Computed values

Calculations on the Σ17 (223)[1-10] symmetric tilt grain boundary in rock-salt TiC with r2SCAN + Landauer transport (remark: this method missed its lab check on pure metals' clean boundaries; a lower structure may exist; may not be converged) yield an ASR (area-specific resistance) of 11.7 fΩ m², an average probability of electron reflection of 79.5 % and an areal Landauer conductance of 0.06795 ×10¹⁵ S/m².
With r2SCAN + Landauer transport, we obtain for the two-terminal structure with fcc Rh(111) leads joined by a bcc W(110) film of 7 atomic layers (bottom-to-top order, 6:5:6 commensurate interface supercell (surface cells per layer), max. strain 2.6%, layer-to-layer twist of close-packed rows 19°, then 19°, top electrode twinned with respect to the bottom one) (remark: this method missed its lab check on sharp joins of pure metals; an idealized interface; it has moments that may be an artifact) an ASR (area-specific resistance) of 2.38 fΩ m², an average probability of electron reflection of 84.1 % and an areal Landauer conductance of 0.3542 ×10¹⁵ S/m².
With PBEsol + Landauer transport, we obtain for the Σ5 (110)/(7-10)[001] asymmetric tilt grain boundary in fcc Rh (remark: the same calculation in r2SCAN missed its lab check) an ASR (area-specific resistance) of 0.476 fΩ m², a R̄ (incident from (110) grain) of 52.1 %, a R̄ (incident from (7-10) grain) of 53.2 % and an areal Landauer conductance of 1.105 ×10¹⁵ S/m².
With r2SCAN + Landauer transport, we obtain for the heterophase boundary joining fcc Ir(111) to C40-structured TaSi₂(0001) (from bottom to top, 3:1 cell coincidence, strain no more than 0.7%, close-packed rows aligned) (remark: this method missed its lab check on sharp joins of pure metals; an idealized interface) an ASR (area-specific resistance) of 2.36 fΩ m², a ⟨R⟩ for electrons impinging from the bottom Ir lead of 86.9 %, a R̄ for electrons incident from the upper TaSi₂ of 29.2 % and an areal Landauer conductance of 0.2461 ×10¹⁵ S/m².
With PBEsol + SOC + Landauer transport, we obtain for the asymmetric 50° (-3 0 1)/(-5 -1 8) GB in C11b-WSi₂ (remark: the same calculation in r2SCAN missed its lab check on pure metals' clean boundaries; a lower structure may exist; sensitive to the cell, as the crystal has few channels) an ASR (area-specific resistance) of 40.9 fΩ m², a R̄ (incident from (-3 0 1) grain) of 84.6 %, a R̄ (incident from (-5 -1 8) grain) of 86.8 % and an areal Landauer conductance of 0.02097 ×10¹⁵ S/m².
Calculations on the fcc aluminum (111) junction containing 8 fluorine atoms per square nanometre at the interface (layers listed bottom-up, with close-packed rows aligned and the two leads in twin orientation) with r2SCAN + Landauer transport (remark: this method missed its lab check on sharp joins of pure metals; an idealized interface) yield an ASR (area-specific resistance) of 1.90 fΩ m², an average probability of electron reflection of 72.7 % and an areal Landauer conductance of 0.3820 ×10¹⁵ S/m².
With LAK + Landauer transport, we obtain for the Σ11 (441)/(-2-25)[1-10] asymmetric tilt grain boundary in CsCl-type RhAl (remark: the same calculation in r2SCAN missed its lab check on pure metals' clean boundaries) an ASR (area-specific resistance) of 5.41 fΩ m², a R̄ (incident from (441) grain) of 68.5 %, a R̄ (incident from (-2-25) grain) of 69.5 % and an areal Landauer conductance of 0.1275 ×10¹⁵ S/m².
Calculations on the asymmetric 35.4° grain boundary (1 -4 1)/(-11 -4 5) (Σ27) in bcc Mo with LAK + Landauer transport (remark: the same calculation in r2SCAN missed its lab check; a form of nearly equal energy has another resistance) yield an ASR (area-specific resistance) of 0.996 fΩ m², a R̄ (incident from (1 -4 1) grain) of 54.4 %, a R̄ (incident from (-11 -4 5) grain) of 53.5 % and an areal Landauer conductance of 0.5414 ×10¹⁵ S/m².
With r2SCAN + Landauer transport, we obtain for the Al-terminated θ-CuAl2(110) / 4 atomic planes of bcc Ta(110) / Al-terminated θ-CuAl2(110) junction (bottom/middle/top, surface cell ratio 4:10:4, ε_max = 1.8%, in-plane rotation of close-packed rows between adjacent crystals 3° (lower interface), 3° (upper interface)) (remark: this method missed its lab check on sharp joins of pure metals; an idealized interface; a layer is distorted or partly rebuilt; may not be converged; a lower structure may exist) an ASR (area-specific resistance) of 2.02 fΩ m², an average probability of electron reflection of 64.3 % and an areal Landauer conductance of 0.3185 ×10¹⁵ S/m².
Calculations on the (501)[010] symmetric tilt grain boundary in θ-CuAl2 with r2SCAN + Landauer transport (remark: this method missed its lab check on pure metals' clean boundaries; may include another fault beside the boundary) yield an ASR (area-specific resistance) of 1.05 fΩ m², an average probability of electron reflection of 49.6 % and an areal Landauer conductance of 0.4707 ×10¹⁵ S/m².
Calculations on the Σ3(11-1)/(-1-15)[1-10] asymmetric tilt GB in bcc W with PBEsol + SOC + Landauer transport (remark: the same calculation in r2SCAN missed its lab check) yield an ASR (area-specific resistance) of 1.35 fΩ m², a R̄ (incident from (11-1) grain) of 51.3 %, a R̄ (incident from (-1-15) grain) of 52.5 % and an areal Landauer conductance of 0.3857 ×10¹⁵ S/m².
Calculations on the C11b MoSi2(110) / C11b WSi2(110) junction (bottom → top, ε_max = 0.2%, close-packed rows ∥) with PBEsol + SOC + Landauer transport (remark: the same calculation in r2SCAN missed its lab check on sharp joins of pure metals; an idealized interface; sensitive to the cell, as the crystal has few channels) yield an ASR (area-specific resistance) of 1.49 fΩ m², an average interface reflection coefficient for electrons coming from the MoSi₂ below of 11.5 %, a R̄ for electrons incident from the upper WSi₂ of 20.2 % and an areal Landauer conductance of 0.1064 ×10¹⁵ S/m².
Calculations on the fcc Ir(111) / 2 atomic planes of hcp Ti(0001) / fcc Ir(111) junction (listed from the bottom up, matched at 16:13:16 surface cells, strained by up to 1.8%, each crystal's close-packed rows turned from the last one's by 14° then 14°, the two leads aligned) with LDA + Landauer transport (remark: the same calculation in r2SCAN missed its lab check on sharp joins of pure metals; an idealized interface; a layer is distorted or partly rebuilt; its magnetic state is unsure; a lower structure may exist) yield an ASR (area-specific resistance) of 1.61 fΩ m², an average probability of electron reflection of 75.6 % and an areal Landauer conductance of 0.4706 ×10¹⁵ S/m².
With LAK + Landauer transport, we obtain for the bcc Mo(110)/hcp Ru(0001) (7 ML)/bcc Mo(110) junction (bottom/middle/top, surface cell ratio 14:15:14, ε_max = 1.8%, in-plane rotation of close-packed rows between adjacent crystals 11° (lower interface), 11° (upper interface)) (remark: the same calculation in r2SCAN missed its lab check on sharp joins of pure metals; an idealized interface) an ASR (area-specific resistance) of 1.54 fΩ m², an average probability of electron reflection of 63.5 % and an areal Landauer conductance of 0.4125 ×10¹⁵ S/m².
Calculations on the Σ17(530)[001] STGB in fcc Au with r2SCAN + Landauer transport (remark: this method missed its lab check) yield an ASR (area-specific resistance) of 0.167 fΩ m², an average probability of electron reflection of 13.0 % and an areal Landauer conductance of 0.7798 ×10¹⁵ S/m².
With PBEsol + Landauer transport, we obtain for the bcc Mo(110)/melt-quenched MoO₂/bcc Mo(110) junction with a MoO₂ thickness of about 4 Å (most stable of 3 small samples, stacking sequence given bottom to top, close-packed rows aligned) (remark: the same calculation in r2SCAN missed its lab check on sharp joins of pure metals; a learned potential made the glass; the film has reacted with the leads) an ASR (area-specific resistance) of 3.24 fΩ m², an average probability of electron reflection of 79.5 % and an areal Landauer conductance of 0.2456 ×10¹⁵ S/m².